DFT results

Compound & Space group & System & Method & Remark & Result \\
\hline
gaseous LaCl2(NMe2) & - & name: dichloro(dimethylamido)lanthanum & ωB97X-D3(BJ) & - & Hirshfeld charge on La 0.94 e; Hirshfeld (stockholder) charge of each Cl atom -0.36 e; dimethylamido ligand charge (Hirshfeld) -0.21 e \\
Ti(N(CH3)2)2CpN adsorbed on N/Ti-terminated TiN(100) & - & - & RPBE//rev-vdW-DF2 & the same calculation in rev-vdW-DF2 missed its lab check & formation energy ΔEf with respect to solid titanium and gaseous CH4, NH3 and H2 10.60 eV \\
bond scission of adsorbed CCHCH(C)O that gives CCHCHC* and O* on iridium (211) & - & - & RPBE//rev-vdW-DF2 & - & forward activation barrier from the adsorbed reactant 0.43 eV \\
isolated ZnO(0001) slab of 3 cation planes built from the P6_3mc wurtzite phase & - & 2×2 cell, with 2 × (F⁻ added on the positive face and H⁺ added on the negative face) per 36 Å² cell & PBEsol on r2SCAN+rVV10 geometries & not checked against measurements & E_surf (mean of both faces, relative to the crystal and free HF at 0 K) 0.3 J/m^2; energy with respect to bulk wurtzite (P63mc) and gas-phase HF at 0 K 121.9 meV per cation \\
gas-phase reaction SeH(SiH3) → SeH + SiH3 & - & - & ωB97M-V//PBE0-D3(BJ) & - & reaction enthalpy for bond cleavage at 298 K 316.2 kJ/mol; reaction free energy at 298 K and 1 bar 276 kJ/mol; reaction free energy at 500 K and 1 bar 248 kJ/mol; reaction free energy at 700 K and 1 bar 221 kJ/mol \\
substitutional chlorine impurity (Cl_O) in an amorphous oxide of In and Zn in the atomic ratio 1:3 & - & at an O site originally bonded to Zn at 1.97 Å, Zn at 1.99 Å, Zn at 2.06 Å, In at 2.22 Å & r2SCAN meta-GGA & a learned potential made the glass; not checked against measurements; one site in one model & V_O filling energy per ½Cl2 (charge 0 vacant, +1 occupied, εF at the CBM, negative if energy is released) -3.16 eV; V_O filling energy per ½Cl2 (charge +2 vacant, +1 occupied, εF at the CBM, negative if energy is released) -2.33 eV \\
LuPtSn & P-62m, #189 & r2SCAN structure & LAK + Boltzmann transport with a constant mean free path & not checked against measurements & Δρ⊥/ρ0 (orbital, averaged over three axes, Bλ = 100 T·nm) 0.30 %; Δρ⊥/ρ0 (orbital, averaged over three axes, Bλ = 1000 T·nm) 13 %; orbital Δρ/ρ (B ∥ I, three-axis average, Bℓ = 100 T nm) 0.10 %; orbital Δρ/ρ (B ∥ I, three-axis average, Bℓ = 1000 T nm) 3.4 % \\
(0001) facet of Ti5Si3, Si/Ti-terminated, with adsorbed CH3 & - & 1.44 nm² cell & rev-vdW-DF2 & - & Φ(θ = 2.8 nm⁻²) 4.04 eV; Φ(θ = 4.2 nm⁻²) 4.00 eV; layer-averaged Bader charge of the adsorbates at a surface density of 4.2 nm⁻² -0.66 e; Φ(θ = 9.7 nm⁻²) 3.93 eV; layer-averaged Bader charge of the adsorbates at a surface density of 9.7 nm⁻² -0.62 e \\